First-principles data

FrKH2 (space group R-3m) by r2SCAN+rVV10 → electron eff. mass (ab plane) 0.41 m_e, effective electron mass in the c direction 0.67 m_e
Ca3TaNb3N8 (space group #166) by r2SCAN → mean atoms-in-molecules (AIM) charge on Ca 1.43 e, mean atoms-in-molecules (AIM) charge on Ta 2.51 e, mean atoms-in-molecules (AIM) charge on Nb 2.28 e, mean atoms-in-molecules (AIM) charge on N -1.70 e
Ag2MnSnS4 (space group I-4) by r2SCAN → electron DOS effective mass 0.24 m_e, conduction band effective density of states Nc at 300 K 2.9e+18 cm⁻³, energy of the next same-spin conduction band above the lowest conduction band 0.77 eV, hole mass 2.2 m_e, hole density-of-states effective mass 3.6 m_e, effective density of states in the valence band at 300 K 1.7e+20 cm⁻³
Pd3Au2Bi (space group #164) by r2SCAN → mean atomic volume 17.5 Å3/atom
CuAsSe2 (space group #8) by r2SCAN+rVV10 → mean atomic volume 24.0 Å3/atom
NbZnGaAl (space group #119) by r2SCAN → plasma energy ħω_p 4.24 eV, Fermi-surface rms average of vF 5.67 ×10⁵ m/s, bulk resistivity × electron mean free path 16.0 ×10⁻¹⁶ Ω m², smallest intraband plasma frequency 4.19 eV, maximum Drude plasma frequency 4.35 eV, ρλ product along the best axis 15.4 ×10⁻¹⁶ Ω m²
Hf3Fe2Ru (space group #123) by r2SCAN → interband ε2 averaged over 800–2500 nm 33
Zr5Fe4Rh (space group #123) by r2SCAN → enthalpy of formation -0.20 eV per atom